Computed values

Task: estimate the transition-state theory on r2SCAN+rVV10 result for the reaction O-GaCl2* + H → O-GaCl* + HCl (ligand's removal by a hydrogen atom; following O-H* + GaCl3 → O-GaCl2* + HCl; the grafted Ga is bonded to one O and one OH of the surface) on α-cristobalite SiO2(101) with single silanols (one OH per surface Si) at 4.9 per nm² (A = 1.63 nm² per surface cell) (remark: not checked against measurements).
Answer: common logarithm of the barrier-crossing frequency per free site, in s⁻¹, from the gas at 1 Torr and 100 °C 1.3, common logarithm of the barrier-crossing frequency per free site, in s⁻¹, from the gas at 1 Torr and 200 °C 2.2, common logarithm of the barrier-crossing frequency per free site, in s⁻¹, from the gas at 1 Torr and 300 °C 2.8 and common logarithm of the barrier-crossing frequency per free site, in s⁻¹, from the gas at 1 Torr and 400 °C 3.2